{"compound": "orthorhombic Ti₂CSi", "space_group": "No. 25", "system": "neutral missing Ti atom (12-fold site), biaxially strained by +0.8% in the (001) plane (ordered-cell indices), supercell of 32 atoms, chemical potentials of the pure elements", "method": "PET-OMAD-S (machine-learned potential)", "formation energy [eV]": 2.3}
{"compound": "VSeO4", "space_group": "P21/c", "system": "neutral Se vacancy, 48-atom cell, from the pure elements", "method": "DFT-PBEsol", "formation energy [eV]": -0.7}
{"compound": "α-Si3N4", "space_group": "P31c", "system": "neutral N vacancy (site 1 of 4), 28-atom cell, N-rich", "method": "PBEsol+D3", "formation energy [eV]": 6.0}
{"compound": "hexagonal MnB₂", "space_group": "No. 191", "system": "neutral N interstitial defect, boron-rich, 24 atoms/cell", "method": "DFT-PBEsol", "formation energy [eV]": 4.9}
{"compound": "rhombohedral GaAlPSb", "space_group": "No. 160", "system": "neutral Sb antisite on the Ga site, pure-element reservoirs, 28-atom supercell", "method": "SevenNet-l3i5 (machine-learned potential)", "formation energy [eV]": 1.1}
{"compound": "rhombohedral ScIn₂AlO₆", "space_group": "No. 146", "system": "neutral In antisite on the Al site, pure-element reservoirs, 40-atom supercell", "method": "DFT-PBEsol", "remark": "doubtful", "formation energy [eV]": 4.2}
{"compound": "orthorhombic YAlO₃", "space_group": "No. 74", "system": "neutral missing O atom (5-fold site), pure-element reservoirs, 40-atom supercell", "method": "DFT-r2SCAN", "formation energy [eV]": 7.0}
{"compound": "LaLuRh6B4", "space_group": "P6/mmm", "system": "neutral B vacancy (site 2 of 2), 36-atom cell, from the pure elements", "method": "DFT-PBE", "formation energy [eV]": 0.7}